Computed values

ZrSeTe, 2D form, bilayer, 180° twist, Te above a hollow site
functional: PBE+D3(BJ)
remark: doubtful: the smearing may have much effect on the result
valence band maximum below the vacuum level: 5.32 eV

ordered In0.5Ga0.5S, 2D form, 2L, θ = 0°, S-over-hollow registry
functional: PBE+D3
remark: doubtful
valence band maximum below the vacuum level: 6.31 eV

WSeTe, 2D form, two monolayers stacked with a 180° twist, tellurium above selenium
functional: rVV10
remark: doubtful
valence band maximum below the vacuum level: 5.44 eV

Hf2N2IBr, 2D form, parallel-stacked bilayer, I on top of Hf
functional: PBE+D3(BJ)
remark: doubtful
valence band maximum below the vacuum level: 5.34 eV

SnZnTe2, 2D form, parallel-stacked bilayer, Te on top of Zn
functional: HSEsol
remark: doubtful
valence band maximum below the vacuum level: 6.18 eV

PtO2, 2D form
functional: HSE06@PBE
valence band maximum below the vacuum level: 8.17 eV

MoTe2, 2D form, 2L, θ = 0°, Te-over-hollow registry
functional: r2SCAN+rVV10
remark: doubtful
valence band maximum below the vacuum level: 4.99 eV

MoS2, sheet, two layers, parallel, S over a hollow
functional: r2SCAN+rVV10
remark: doubtful
valence band maximum below the vacuum level: 5.54 eV

Tl2O, 2D form, parallel-stacked bilayer, Tl on top of O
functional: r²SCAN
valence band maximum below the vacuum level: 4.97 eV

Sb2SeTe2, 2D form, parallel-stacked bilayer, Te on top of Se
functional: HSE06@PBE
remark: doubtful
valence band maximum below the vacuum level: 5.39 eV

SiSSe, 2D form, two monolayers in the same orientation, selenium above selenium
functional: LDA
remark: doubtful
valence band maximum below the vacuum level: 6.03 eV

PtS2, 2D form, bilayer, one layer rotated by 180°, S directly above S
functional: PBE+D3(BJ)
valence band maximum below the vacuum level: 6.03 eV

WS2, 2D form, two monolayers stacked with a 180° twist, sulfur above tungsten
functional: LDA
valence band maximum below the vacuum level: 5.51 eV

ordered In0.5Ga0.5Se, 2D form, two monolayers in the same orientation, selenium above selenium
functional: HSEsol
remark: doubtful
valence band maximum below the vacuum level: 6.35 eV

Cd2AsI, 2D form, two monolayers stacked with a 180° twist, iodine above arsenic
functional: rSCAN
valence band maximum below the vacuum level: 4.40 eV

WTe2, 2D form, 2L, θ = 0°, Te-over-hollow registry
functional: TPSS
remark: doubtful
valence band maximum below the vacuum level: 4.69 eV